DFT results

compound  space group  theory  formation energy from the elements [eV per atom]
Mo4S5Te3  No. 6  LDA  -0.71